DFT results

Crystal & Space group & Case & Method & Remark & Result \\
\hline
tetragonal Zn$_{2}$Ir$_{2}$BaB & P4/mmm & - & r2SCAN & - & incompressibility 105 GPa \\
rhombohedral Gd$_{2}$CS & R$\bar{3}$m & - & PBE & - & formation energy from the elements -1.2 eV/atom \\
orthorhombic ThMnSe$_{3}$ & Cmcm & - & r2SCAN & - & crystal density 7.17 g/cm^3; formation energy with respect to competing phases 7 meV atom⁻¹; E$_{coh}$ 4.94 eV/atom \\
rhombohedral WMgCa$_{2}$O$_{6}$ & R3 & start: r²SCAN & G0W0@r2SCAN & - & G0W0-corrected r2SCAN minimum direct band gap 5.46 eV; energy difference between the lowest direct and fundamental quasiparticle gaps (G₀W₀, r²SCAN starting point) 0.00 eV \\
hexagonal PtMg$_{2}$Si & P6$_{3}$/mmc & - & PBE & - & formation energy from the elements -0.4 eV/atom \\
triclinic ordered RuBr$_{2.5}$Cl$_{6.5}$ & P1 & - & r2SCAN+rVV10 & the magnetic order is undecided & highest magnetic moment on any atom 1.17 μ_B; saturation magnetization 0.07 T; ferromagnetic stabilization energy relative to the lowest competing magnetic order 0.0 meV per magnetic atom \\
Mn2Co3Ge & P-3m1 & - & r2SCAN & - & average volume per atom 11 Å^3/atom \\
NaCl-type BiSc & - & - & the RPA on formation and cohesion (on PBE's orbitals) & - & RPA formation energy -0.79 eV/atom; cohesive energy E$_{coh}$ from ACFDT-RPA 3.88 eV/atom \\